| Crystal | Symmetry | Theory | Remark | Mean electron mass [m_e] |
|---|---|---|---|---|
| Cs2NaAlF6 | Fm-3m, no. 225 | PBEsol | - | 0.45 |
| LaYO2BrI | Imm2, no. 44 | HSE06+D3(BJ) | - | 0.60 |
| Sn2PdTeS4Se | P1, no. 1 | HLE17 | doubtful | 0.90 |
| Mg2S3O | P21 | LDA | - | 1.17 |
| LaSc2LuO6 | P3m1, no. 156 | PBEsol | - | 1.13 |
| Sn2Ge2Se2STe | Pm, no. 6 | rVV10 | - | 0.34 |
| Mg2HfTiO6 | R3, no. 146 | PBEsol | doubtful | 2.83 |
| Na2In4I3Cl3 | C2 | PBEsol | - | 0.41 |